First-principles data

When AlHMe2 adsorbed on amorphous HfO2 with 6.7 OH per nm² (adsorbed as the whole molecule, 0.84 per square nanometre) is calculated with r2SCAN+rVV10 (remark: not checked against measurements; one small patch, and a learned potential made the glass; counts from the monomer, though the vapour can be largely dimers), the adsorption energy (negative if bound) is -2.17 eV.

We ran rev-vdW-DF2//r2SCAN+rVV10 on PCl₃ adsorbate on the (101) surface of α-cristobalite SiO₂ with a single silanol coverage of 4.9 per nm² (adsorbed as the whole molecule, 0.61 per square nanometre) (remark: the same calculation in r2SCAN+rVV10 missed its lab check) and found that its adsorption energy (negative if bound) is -0.41 eV.

When SiI₄ adsorbed on Cl-terminated Si(100)-(2×1) with one Cl per dimer atom (adsorbed as the whole molecule, 0.85 per square nanometre) is calculated with RPBE-D3//r2SCAN+rVV10 (remark: not checked against measurements), the adsorption energy (negative if bound) is -0.39 eV.

When atomic Cl adsorbed on Al-terminated θ-CuAl2(001) precovered with 6.8 CH3 per nm² (1.46 nm² of surface per periodic cell) is calculated with r2SCAN+rVV10//rev-vdW-DF2 (remark: the same calculation in rev-vdW-DF2 missed its lab check on clean surfaces; the surface itself rearranges), the adsorption energy (negative if bound) is -3.52 eV and the change in adsorption energy from the clean surface (positive if weaker) is 0.39 eV.

When H2O adsorbed on a free monolayer of MoS2 (coverage 0.72 per nm², intact) is calculated with RPA@PBEsol//r2SCAN+rVV10 (remark: not checked against measurements), the adsorption energy (negative if bound) is -0.07 eV.

When GaMe3 adsorbed on hydroxylated bixbyite Y2O3(111), with 3.1 bridging OH per nm² (adsorbed as the whole molecule, 0.52 per square nanometre) is calculated with HSE06-D3//r2SCAN+rVV10 (remark: not checked against measurements), the adsorption energy (negative if bound) is -2.14 eV.

When BuPO3H2 adsorbed on amorphous Al2O3 with 7.2 OH per nm² (coverage 0.45 per nm², intact) is calculated with RPBE-D3//r2SCAN+rVV10 (remark: not checked against measurements; one small patch, and a learned potential made the glass; the surface is metastable, as it has a lower form), the adsorption energy (negative if bound) is -2.27 eV.

When Sn(NMe2)4 adsorbed on bare W(110) (adsorbed as the whole molecule, 0.88 per square nanometre) is calculated with vdW-DF2 (remark: the same calculation in r2SCAN+rVV10 missed its lab check; at best metastable, as a reacted form is lower in r2SCAN+rVV10), the adsorption energy (negative if bound) is -1.91 eV.

We ran r2SCAN+rVV10 on AlCl3 adsorbed on bare anatase TiO2(001) (coverage 0.78 per nm², intact) (remark: not checked against measurements; partly dissociated, with a bond stretched by over 18%; the real surface's reconstruction is left out; counts from the monomer, though the vapour can be largely dimers; a bond of the surface opens) and found that its adsorption energy (negative if bound) is -4.49 eV.

We ran optB88-vdW//rev-vdW-DF2 on SiI3CH3 adsorbed on Si-terminated Mo3Si(110) (remark: the same calculation in rev-vdW-DF2 missed its lab check) and found that its adsorption energy (negative if bound) is -2.18 eV and its formation energy (against CH4(g), SiH4(g), HI(g) and H2(g)) is -4.19 eV.

When W(CO)₆ adsorbed on Cl-terminated Ge(100)-(2×1) with one Cl per dimer atom (adsorbed as the whole molecule, 0.78 per square nanometre) is calculated with ωB97M-V//r2SCAN+rVV10 (remark: not checked against measurements), the adsorption energy (negative if bound) is -0.60 eV.

We ran RPBE//rev-vdW-DF2 on the CH₃NHCHCH₂ adsorbate on Rh(111) (remark: the same calculation in rev-vdW-DF2 missed its lab check) and found that its adsorption energy (negative if bound) is -0.71 eV and its formation energy (against CH4(g), NH3(g) and H2(g)) is 3.32 eV.

We ran optB88-vdW//rev-vdW-DF2 on AlH2(acac) adsorbed on Al-terminated RuAl(100) (acac: acetylacetonate) (remark: the same calculation in rev-vdW-DF2 missed its lab check) and found that its adsorption energy (negative if bound) is -3.00 eV and its formation energy (against Al(s), CH4(g), H2O(g) and H2(g)) is 0.89 eV.

We ran RPBE//rev-vdW-DF2 on Ru(dmpd)2 adsorbed on Ru(10-11) (dmpd: 2,4-dimethylpentadienyl) (remark: the same calculation in rev-vdW-DF2 missed its lab check) and found that its adsorption energy (negative if bound) is 1.05 eV and its formation energy (against Ru(s), CH4(g) and H2(g)) is 17.28 eV.

We ran vdW-DF2 on Al(NMe2)3 adsorbed on bare Ir(111) (adsorbed as the whole molecule, 0.98 per square nanometre) (remark: the same calculation in r2SCAN+rVV10 missed its lab check; counts from the monomer, though the vapour can be largely dimers) and found that its adsorption energy (negative if bound) is -2.16 eV.

When the CH₃CH₂CH₃ adsorbate on Mo(321) is calculated with rev-vdW-DF2 (remark: this method missed its lab check), the adsorption energy (negative if bound) is -0.53 eV and the formation energy (against CH4(g) and H2(g)) is 0.81 eV.